## PdNiSi2 (space group P21/m)
PBE results
near-Fermi-level density of states (DOS, window half-width ≈ 0.4 eV): 0.319 states/eV per atom

## Sr2RuSnO6 (space group I4/m)
PBEsol results
near-Fermi-level density of states (DOS, window half-width ≈ 0.4 eV): 0.361 states/eV per atom
spin polarisation of the electronic states near the Fermi level: -81.72 %
largest local magnetic moment (spin contribution): 1.050 Bohr magnetons

## LaScH4 (space group R-3m), neutral vacancy on the Sc sublattice (V_Sc), supercell of 24 atoms
PBE results
near-Fermi-level density of states (DOS, window half-width ≈ 0.4 eV): 0.266 states/eV per atom

## Co2NiSi6 (space group P-3m1)
PBE results
near-Fermi-level density of states (DOS, window half-width ≈ 0.4 eV): 0.240 states/eV per atom

## Ti2NCl (space group P-6m2), O incorporated on the N sublattice (O_N), 1 out of 9
LDA results
near-Fermi-level density of states (DOS, window half-width ≈ 0.4 eV): 0.582 states/eV per atom

## TaWSSe3 (space group P3m1)
r2SCAN+rVV10 results
remark: doubtful
near-Fermi-level density of states (DOS, window half-width ≈ 0.4 eV): 0.329 states/eV per atom

## CuO (space group P63mc)
LAK results
near-Fermi-level density of states (DOS, window half-width ≈ 0.4 eV): 0.972 states/eV per atom

## Li5CdAg6Sn4 (space group Fmm2)
PBE results
near-Fermi-level density of states (DOS, window half-width ≈ 0.4 eV): 0.278 states/eV per atom
ΔE_mix vs. Pmm2 Li3Ag3Sn2 and Pmm2 Cd3Ag3Sn2: -16.50 meV atom⁻¹

## ordered ZrGa0.25Al0.75 (space group Pmmm)
AM05 results
near-Fermi-level density of states (DOS, window half-width ≈ 0.4 eV): 0.718 states/eV per atom

## NbMoAs2 (space group P-3m1)
PBEsol results
near-Fermi-level density of states (DOS, window half-width ≈ 0.4 eV): 0.467 states/eV per atom

## CoNiSn4 (space group P4/mmm), Ag incorporated on the Ni sublattice (Ag_Ni), 1 out of 4
r²SCAN results
near-Fermi-level density of states (DOS, window half-width ≈ 0.4 eV): 0.382 states/eV per atom

## ordered Zr0.5Ti0.5SSe (space group P-3m1), neutral vacancy on the Zr sublattice (V_Zr), supercell of 24 atoms
LDA results
near-Fermi-level density of states (DOS, window half-width ≈ 0.4 eV): 0.516 states/eV per atom

## ordered TiW0.5Mo0.5S4 (space group P3m1), As incorporated on the S sublattice (As_S) (site 5 of 8), 1 out of 24
r²SCAN results
near-Fermi-level density of states (DOS, window half-width ≈ 0.4 eV): 0.295 states/eV per atom

## WGeSi (space group I4mm)
rev-vdW-DF2 results
near-Fermi-level density of states (DOS, window half-width ≈ 0.4 eV): 0.200 states/eV per atom

## Pb5Sb (space group R32), neutral antisite Pb on the Sb sublattice (Pb_Sb), supercell of 24 atoms
SCAN results
near-Fermi-level density of states (DOS, window half-width ≈ 0.4 eV): 0.521 states/eV per atom

## Sr3VRuO7 (space group I4mm), neutral V interstitial, 24-atom cell
r²SCAN results
near-Fermi-level density of states (DOS, window half-width ≈ 0.4 eV): 0.385 states/eV per atom
spin polarisation of the electronic states near the Fermi level: 49.19 %
total magnetic moment per cell: 6.824 Bohr magnetons
largest local magnetic moment (spin contribution): 1.650 Bohr magnetons

## BaCd11 (space group I41/amd), In incorporated on the Cd sublattice (In_Cd) (site 2 of 3), 1 out of 22
PBEsol results
near-Fermi-level density of states (DOS, window half-width ≈ 0.4 eV): 0.307 states/eV per atom

## PbSi5GeC5 (space group Cm)
PBEsol results
near-Fermi-level density of states (DOS, window half-width ≈ 0.4 eV): 0.089 states/eV per atom
ΔE_mix vs. Cm PbSi5Ge6 and Cm PbSi5C6: 262.7 meV atom⁻¹

## MoVS2Se2 (space group P-6m2)
r²SCAN results
near-Fermi-level density of states (DOS, window half-width ≈ 0.4 eV): 0.283 states/eV per atom
spin polarisation of the electronic states near the Fermi level: -32.37 %
largest local magnetic moment (spin contribution): 0.888 Bohr magnetons

## AuAgIn (space group F-43m), neutral vacancy on the Ag sublattice (V_Ag), supercell of 24 atoms
PBEsol results
remark: doubtful
near-Fermi-level density of states (DOS, window half-width ≈ 0.4 eV): 0.385 states/eV per atom

## In (space group Im-3m), Zn substituting for In, 1 in 32
BLYP results
remark: doubtful
near-Fermi-level density of states (DOS, window half-width ≈ 0.4 eV): 0.521 states/eV per atom

## CuAl (space group R-3m), Mn substituting for Cu, 1 in 16
PBEsol results
near-Fermi-level density of states (DOS, window half-width ≈ 0.4 eV): 0.361 states/eV per atom
spin polarisation of the electronic states near the Fermi level: -4.01 %
total magnetic moment per cell: 2.763 Bohr magnetons
largest local magnetic moment (spin contribution): 2.586 Bohr magnetons

## TiTaSi2 (space group R-3m)
PBE results
near-Fermi-level density of states (DOS, window half-width ≈ 0.4 eV): 0.567 states/eV per atom

## HfIr3 (space group Pm-3m), Zr incorporated on the Hf sublattice (Zr_Hf), 1 out of 8
r²SCAN results
near-Fermi-level density of states (DOS, window half-width ≈ 0.4 eV): 0.706 states/eV per atom

## YNiRh4 (space group Cmmm)
rSCAN results
near-Fermi-level density of states (DOS, window half-width ≈ 0.4 eV): 1.182 states/eV per atom

## Pt
PBEsol results
remark: doubtful
near-Fermi-level density of states (DOS, window half-width ≈ 0.4 eV): 1.568 states/eV per atom

## Zr3ScB2C4 (space group Amm2)
LDA results
near-Fermi-level density of states (DOS, window half-width ≈ 0.4 eV): 0.277 states/eV per atom

## Ga4PbSi (space group R3m), Cd incorporated on the Pb sublattice (Cd_Pb), 1 out of 4
PBEsol results
near-Fermi-level density of states (DOS, window half-width ≈ 0.4 eV): 0.404 states/eV per atom

## Ni2Al5 (space group C2/m)
optB88-vdW results
near-Fermi-level density of states (DOS, window half-width ≈ 0.4 eV): 0.342 states/eV per atom

## Sr2TiTaO6 (space group P4/mmm), Bi substituting for Sr, 12.5% Bi
r²SCAN results
near-Fermi-level density of states (DOS, window half-width ≈ 0.4 eV): 0.259 states/eV per atom

## θ-CuGa2 (space group P4/mmm), Al substituting for Ga, 25% Al
LDA results
near-Fermi-level density of states (DOS, window half-width ≈ 0.4 eV): 0.244 states/eV per atom

## Nb2W2S5TeSe2 (space group Pm)
r2SCAN+D3(BJ) results
remark: doubtful: the average over energy may be far from the value at the Fermi level itself, and can even change the other way
near-Fermi-level density of states (DOS, window half-width ≈ 0.4 eV): 0.318 states/eV per atom